{"compound": "α-cristobalite SiO₂(101) with 4.9 single Si-OH groups per nm²", "system": "etch step (*NH)3SiF + H(g) → (*NH)2SiF• + *NH2 (H• breaking the Si-N back bond, from the N side; NH in place of three of the site's O neighbours), 1.63 nm^2 surface supercell", "method": "HSE06-D3(BJ)//r2SCAN+rVV10 with a ωB97M-V cluster correction", "remark": "r2SCAN+rVV10 missed its lab check on barriers; semilocal DFT tends to lower or remove radicals' barriers; the saddle covers only part of the step", "ΔE‡ relative to the adsorbed state [eV]": 1.08, "transition-state energy relative to the separated reactants [eV]": 1.17, "reverse activation barrier relative to an intermediate [eV]": 0.76, "highest overall barrier between any state and a later state on the energy profile [eV]": 1.17}
{"compound": "Si₀.₅Ge₀.₅(100)-(2×1):H (1 H per dimer atom)", "system": "reaction Ge2H6 → GeH2(GeH3)* + H* (opening one of the surface's Si-Ge bonds), simulation cell cross-section 1.22 nm²", "method": "r2SCAN+rVV10", "remark": "this method missed its lab check on barriers; one random arrangement of the alloy", "ΔE‡ (from the adsorbed state) [eV]": 2.02, "transition-state energy relative to the separated reactants [eV]": 1.66}
{"compound": "NH₂/NH-terminated β-Si₃N₄(0001) (6.0 and 6.0 nm⁻², respectively)", "system": "reaction N-SiH3* + NH2 → N-SiH2* + NH3 (hydrogen abstraction by a radical; following N-H* + SiH3(NiPr2) → N-SiH3* + HNiPr2; the grafted Si is bonded to one NH of the surface), slab area 1.50 nm² per cell", "method": "r2SCAN+rVV10", "remark": "not checked against measurements", "transition-state energy above the adsorbed reactants [eV]": 0.01, "transition-state energy relative to the separated reactants [eV]": -0.15, "transition-state energy relative to the adsorbed products [eV]": 0.94, "overall Ea (max. rise from any state to a later state, incl. desorption) [eV]": 0.22}
{"compound": "Cl-covered Si(001)-2×1, strained by +1.5% in its plane", "system": "reaction H2(g) + Cl* → H* + HCl(g) (exchange with a surface group; the two bonds swap partners) at a surface Si atom, 2.44 nm² cell", "method": "HSE06-D3(BJ)//r2SCAN+rVV10", "remark": "not checked against measurements", "transition-state energy relative to the adsorbed state [eV]": 1.93, "transition-state energy relative to the separated reactants [eV]": 1.88, "barrier for the back reaction of the adsorbed products [eV]": 1.28}
{"compound": "amorphous hydrogenated silicon carbide (a-SiC:H) containing 42 at.% hydrogen (Si₄₀C₄₄H₆₀ model)", "system": "reaction Si-Si + NH3 → Si-NH2 + H-Si of one molecule with one Si-Si bond, for the bond with the lowest-lying transition state identified", "method": "rev-vdW-DF2 on r2SCAN+rVV10 geometries", "remark": "barely checked against measurements; the glass is a bond-switching model; probably about 0.2 eV too low, to judge by coupled cluster on molecules", "reaction barrier measured from the molecule's most stable state beside the bond [eV]": 1.26}
{"compound": "adsorbate-free Si(001)-(2×1)", "system": "reaction Si2H6(g) → Si2H5* + H* (dissociative adsorption; Si2H5 goes to the Ga atom and H to the Si atom) at the two atoms of one dimer (bare Si and bare Ga), periodic surface cell, 2.36 nm²", "method": "HSE06-D3(BJ)//r2SCAN+rVV10", "remark": "r2SCAN+rVV10 missed its lab check on barriers; its electronic state is in doubt; one fragment hasn't reached its own site", "transition-state energy relative to the adsorbed state [eV]": 0.50, "transition-state energy relative to the separated reactants [eV]": -0.23, "energetic span δE, max(Ej − Ei) with state j after state i [eV]": 0.50}
{"compound": "H-covered Ge(111) with one adatom bound to each topmost Ge", "system": "etch step (*Ge)SiI3 + HF(g) + H2O(g) → *GeH + H2O(g) + SiI3F(g) (HF breaking the last Si-Ge back bond, with H2O as the proton's relay), supercell cross-section 1.25 nm²", "method": "HSE06-D3(BJ)//r2SCAN+rVV10 with a ωB97M-V cluster correction", "remark": "r2SCAN+rVV10 missed its lab check on barriers; a higher saddle may lie on the way; the saddle covers only part of the step", "intrinsic activation barrier (referenced to the adsorbed reactants) [eV]": 2.02, "transition-state energy relative to the separated reactants [eV]": 1.28, "transition-state energy relative to the adsorbed products [eV]": 2.35}
{"compound": "chlorinated (0001) face of α-phase Al₂O₃ with surface densities of 5.1 nm⁻² for terminal Cl and 5.1 nm⁻² for μ-OH", "system": "etch step *AlCl + *O + HF(g) + H2O(g) → *AlCl-F + *O-H + H2O(g) (HF splitting its H-F bond over AlCl and O, with H2O as the proton's relay), supercell cross-section 1.37 nm²", "method": "r2SCAN+rVV10", "remark": "not checked against measurements; a barrierless path may exist; a higher saddle may lie on the way; the saddle covers only a later part of the step", "kinetic barrier from the starting point of the reaction pathway [eV]": 0.62, "transition-state energy relative to the separated reactants [eV]": -1.16, "overall Ea (max. rise from any state to a later one, incl. desorption) [eV]": 1.15}
{"compound": "adsorbate-free amorphous HfO₂", "system": "etch step *HfF + HF(g) → *HfF-F + H (on 1 O) (HF splitting its H-F bond; once the site has reacted with 1 HF), 1.19 nm^2 surface supercell", "method": "ωB97M-V//r2SCAN+rVV10", "remark": "not checked against measurements; one patch of a glass that a learned potential made", "ΔE‡ relative to the adsorbed state [eV]": 0.43, "transition-state energy relative to the separated reactants [eV]": -0.14, "activation energy of the reverse reaction [eV]": 0.39}
{"compound": "amorphous Si₂₈B₆P₄O₇₅ (BPSG, 3 B : 2 P : 14 Si)", "system": "reaction Si-O + NH3 → Si-NH2 + H-O of one molecule with one Si-O bond, attack on Si bonded to 4 O, cleaving one typical 1.64 Å bond to O that bridges 2 Si at 128°", "method": "PBE0-D3(BJ) on r2SCAN+rVV10 geometries", "remark": "barely checked against measurements; the glass is a bond-switching model; other bonds change too; probably about 0.2 eV too low, to judge by coupled cluster on molecules; includes the molecule's move from another atom, where it may react more easily", "reaction barrier measured from the molecule's most stable state beside the bond [eV]": 2.78}